## Mo2 S5 Te1 W1 (P3m1)
PBEsol+DMFT results
maximum dynamically screened moment of a d shell in the paramagnetic state: 0.047 μB
instantaneous d-shell moment (maximum over sites): 1.751 μB

## BaCaZn (I4mm)
HSE results
theoretical E_gap: 0.00 eV

## MgHgS2 (Pmc21)
r²SCAN+D3(BJ)-ATM results
V/N: 24.0 Å³ per atom

## N2 V1 Y1 (R-3m)
PET-OMAD-S (machine-learned potential) results
remark: without LO-TO splitting
highest phonon wavenumber at q = 0 (without LO–TO splitting): 620 cm-1

## Al4 Co1 Pt3 (R3), pressurized to 3 GPa
r²SCAN results
(V − V0)/V0: -1.476 %

## N6 Nb1 Ta1 Zn4 (C2)
r²SCAN+rVV10 results
heat of formation: -0.66 eV/atom

## Pt3 Ta4 (P6/mmm), lattice fixed to that of Ta4Co3
HSE results
remark: doubtful
electronic DOS in a window of about ±0.2 eV centered on the Fermi energy: 0.350 states/eV per atom

## Au1 Cu6 Ge1 (P-6m2)
HISS results
electronic DOS in a window of about ±0.2 eV centered on the Fermi energy: 0.223 states/eV per atom

## As4 Hg1 Sr4 Zn3 (P1)
MACE-MPA-0 (machine-learned potential) results
arithmetic mean of the Voigt and Reuss shear moduli: 17.05 GPa
Young's modulus (Voigt–Reuss–Hill average): 44.80 GPa
ν_VRH: 0.314
longitudinal sound velocity vl (polycrystalline): 3.407 km s⁻¹
polycrystalline shear wave velocity: 1.775 km s⁻¹
Debye temperature from elastic constants: 197.7 K

## Cd2 Hg2 S2 Se1 Te1 (Pm), +2% strain applied along the [010] axis
GGA-PBEsol results
lowest optical-branch frequency at the BZ center (negative for an imaginary mode): 15.91 cm-1

## Zr2CrFe3 (R-3m)
HSE results
remark: not the ground state; doubtful
heat of formation: 0.03 eV/atom

## TiTa2C2 (Immm), on the lattice of HfTa2C2
HSE results
remark: without LO-TO splitting
highest phonon wavenumber at q = 0 (without LO–TO splitting): 643 cm-1

## Cd2Mg3ZnTe6 (P1)
GGA-PBEsol results
K0: 40 GPa

## Hg2 S3 Se3 Zn4 (P3m1), +1% strain applied along the [0001] axis
HSE results
theoretical E_gap: 1.46 eV

## Nb1 O6 Sc1 Sr2 (Fm-3m), lattice fixed to that of Sr2AlNbO6
r²SCAN+D3(BJ)-ATM results
theoretical Eg^dir: 3.513 eV

## Cd2 K2 S4 Sr1 (C2/m)
DSH results
theoretical E_gap: 3.60 eV

## Ba1 Cu2 Mg2 (I4/mmm)
HSE results
heat of formation: -0.04 eV/atom

## Co1 Si1 Ta1 (Cmcm)
HSEsol+SOC results
theoretical E_gap: 0.00 eV

## Ag1 Bi1 Ga2 Se2 (I-4m2)
HSE results
remark: doubtful: it includes the strain energy of another functional's geometry
heat of formation: -0.32 eV/atom

## Cu2 Ni1 Si1 (I-4m2)
vdW-DF-cx results
remark: doubtful: it includes the strain energy of another functional's geometry
heat of formation: -0.21 eV/atom

## Sr2TiPbO6 (Fm-3m), on the lattice of Ba2TiPbO6
HISS results
theoretical Eg^dir: 3.703 eV

## vanadium monosulfide (VS) (P-6m2)
WC results
electronic DOS in a window of about ±0.2 eV centered on the Fermi energy: 0.763 states/eV per atom
average Fermi velocity: 3.444 10⁵ m/s

## Ge3 Ni1 Sr1 (I4mm)
HSE results
theoretical E_gap: 0.00 eV

## aluminum monoxycarbide (Al2CO) (I-42d)
r²SCAN results
remark: without LO-TO splitting
highest phonon wavenumber at q = 0 (without LO–TO splitting): 830 cm-1

## Al1 Ga2 N3 (P63mc)
GGA-PBEsol results
remark: without LO-TO splitting
highest phonon wavenumber at q = 0 (without LO–TO splitting): 801 cm-1

## O4 Sb1 Sc1 (Cmmm), ε = +1.6% along [010], all other strain components zero
HSE results
theoretical E_gap: 3.36 eV

## Bi2SiO5 (Cmc21), -0.5% biaxial strain in the (100) plane
r²SCAN results
remark: without LO-TO splitting
highest phonon wavenumber at q = 0 (without LO–TO splitting): 1039 cm-1

## In1 Sc1 (P4/mmm)
r²SCAN results
ρ_calc: 5.936 g cm⁻³
average distance from each atom to its closest neighbor: 3.131 angstrom
a-axis lattice constant: 3.230 angstrom
lattice constant c: 4.284 angstrom
avg. NN distance at the Sc site (12 neighbors): 3.164 angstrom

## C2 Cl4 S2 (P21/c), pressurized to 1.5 GPa
PET-OMat-S+D3(BJ) (machine-learned potential) results
remark: without LO-TO splitting
highest phonon wavenumber at q = 0 (without LO–TO splitting): 827 cm-1

## Ga1 Rh6 Sn4 Zn1 (P6/mmm), lattice fixed to that of Co6ZnGaSn4
optB86b-vdW results
electronic DOS in a window of about ±0.4 eV centered on the Fermi energy: 0.572 states/eV per atom

## hydrogen (H) (Pa-3), pressurized to 2 GPa
HSE06+D3 results
remark: doubtful: two programs disagree under rVV10
a-axis lattice constant: 3.903 angstrom
(V − V0)/V0: -29.96 %

## Au2 In1 Sb1 (Pm), +0.75% strain applied along the [010] axis
r²SCAN results
maximum first-shell bond length around antimony: 2.904 angstrom
⟨ε⊥⟩: -0.288 %